{"formula": "the reaction hfac* + HCOOH* → Hhfac* + HCOO* on Cu(111)", "case": "Hhfac: hexafluoroacetylacetone (enol), hfac: hexafluoroacetylacetonate", "xc": "harmonic transition-state theory on optB88-vdW//rev-vdW-DF2", "remark": "the same calculation in rev-vdW-DF2 missed its lab check on barriers", "200 °C forward rate constant per site at unit coverages, log10(k/s⁻¹)": 11.5, "300 °C forward rate constant per site at unit coverages, log10(k/s⁻¹)": 11.4, "400 °C forward rate constant per site at unit coverages, log10(k/s⁻¹)": 11.3, "log10(k_rev/s⁻¹) at 300 °C, per site at unit coverages": 9.8}
{"formula": "an O vacancy near the interface of amorphous HfO2 on amorphous In3GaZn2O8", "case": "4.0 Å into the amorphous In3GaZn2O8 from interface 1, at a site bonded to 3 In + 1 Zn", "xc": "DFT-r2SCAN", "remark": "one site in one model; shallow levels aren't counted; the defect moves or rebonds away from this site; a lower structure may be missing", "thermodynamically stable charge state for all Fermi levels in the gap of amorphous In3GaZn2O8 [e]": 2}
{"formula": "dissociation of adsorbed SiH3OC(CH3)(CHC(CH3)(O)) into adsorbed SiH2OC(CH3)(CHC(CH3)(O)) and an adsorbed H atom on the (111) surface of Rh", "xc": "r2SCAN+rVV10//rev-vdW-DF2", "remark": "the same calculation in rev-vdW-DF2 missed its lab check; the path may rise further; the barrier may be far too high, as the path may not begin at the reactant's lowest pose; it probably has a faster way to split; only an estimate, as no saddle converged; the slab's lower magnetic state isn't used; a reactant or product has no intact minimum; further bonds break past the saddle", "TS energy vs. gas-phase reactant [eV]": -1.08}
{"formula": "Pca21-phase Hf0.5Zr0.5O2 doped with 6.25% La and 3.12% Si (cation-site basis) and containing 1.56% compensating O vacancies (O-site basis)", "case": "zero external stress, random alloy modelled by one Zr15Hf14La2SiO63 SQS", "xc": "DFT-PBEsol", "one third of the trace of the static dielectric tensor at fixed strain": 25.7, "static dielectric constant along the long a axis at fixed strain": 22.1, "static relative permittivity εr along the b axis at constant strain": 27.7, "static dielectric constant parallel to the polarization axis c at constant strain": 27.4}
{"formula": "amorphous In-Zn-O with In:Zn = 1:3", "case": "O atom (neighbours Zn at 1.88 Å (which has 3 O), Zn at 2.06 Å (4 O), Zn at 2.06 Å (4 O), In at 2.19 Å (6 O)), quenched structure 4, no defects, broadening of 1 eV, energy axis shifted so the ZnO peak matches experiment", "xc": "LAK with a full core hole on r2SCAN geometries", "remark": "not checked against measurements; a learned potential made the glass", "cross section at the 1st of 3 maxima in the O K-edge NEXAFS spectrum [Mb]": 0.84, "maximum cross-section σ_max of O K-edge absorption peak 2 of 3 [Mb]": 1.00, "O K-edge XANES intensity at the top of peak 3 of 3 (as a cross section) [Mb]": 0.37}
{"formula": "SiO2 on Si0.75Ge0.25(001) strained to Si", "case": "O atom (bonded to 2 Si at 1.61 Å with an angle of 158°; 3.4 Å from the defect's centre; 2.2 Å into the amorphous SiO2 from the interface) at interstitial H (charge +1; 4.5 Å into the amorphous SiO2 from the interface) in a stack", "xc": "HSE06 ΔSCF", "remark": "atoms' shifts narrowly missed their lab check; one small model of the interface; the alloy is an ordered stand-in", "O 1s binding energy shift with respect to the same atom without the defect [eV]": 0.61}
{"formula": "free-standing monolayer ZrNCl (β)", "xc": "r2SCAN+rVV10", "remark": "such values missed their lab check", "valence band maximum vs. vacuum [eV]": -6.95}
{"formula": "amorphous In-Ga-Zn oxide (In:Ga:Zn = 2:1:1)", "case": "In atom (bonded to 5 O; to 6 O without the defect; 2.13 Å from the defect) at an O vacancy (charge 0; the missing O was bonded to 1 In and 2 Ga; nearest metals Ga at 1.6 Å, Ga at 1.6 Å, In at 2.1 Å, Zn at 3.2 Å and In at 3.2 Å)", "xc": "HSE06 on r2SCAN geometries", "remark": "such values missed their lab check, which had only other elements; a learned potential made the glass", "indium-115 quadrupolar coupling C_Q [MHz]": -313}
{"formula": "gaseous Li(guan)", "case": "guan: N,N'-diisopropyl-2-dimethylamidoguanidinato", "xc": "PBE0-D3(BJ)", "shortest Li-N bond length (center to ligand) [Å]": 1.874, "longest lithium-nitrogen distance from centre to ligand [Å]": 1.878, "q(Li) of the central atom, IAO [e]": 0.84, "Q_Bader of the central Li [e]": 0.90}
{"formula": "wurtzite GaN co-doped with Ca (4.17% of cation sites) and Ti (4.17% of cation sites)", "case": "zero external stress, random alloy modelled by one Ga44Ca2Ti2N48 SQS", "xc": "DFT-HSE06", "remark": "not checked against measurements", "thickness coupling coefficient kt² [%]": 2.0}
{"formula": "InGaZnO4 in a low-density amorphous state at 5.53 g/cm³", "case": "O atom (bonded to 2 In and 1 Ga; 3.34 Å from the defect) at interstitial H (charge -1; as a hydroxyl; nearest metals Zn at 2.3 Å, In at 2.6 Å, Zn at 2.9 Å, In at 2.9 Å and Ga at 2.9 Å)", "xc": "DFT-r2SCAN", "remark": "such values missed their lab check; a learned potential made the glass; metals trap two of the electrons, and in HSE06 such forms are almost never as stable as charge +1", "¹⁷O quadrupolar coupling constant C_Q [MHz]": 4.94, "electric field gradient asymmetry parameter": 0.58}
{"formula": "gaseous CH3NC(CH3)CHC(CH3)NH", "xc": "ωB97M-V//ωB97X-D3(BJ)", "remark": "not checked against measurements", "adiabatic ionization potential with rearrangement of the cation [eV]": 4.67}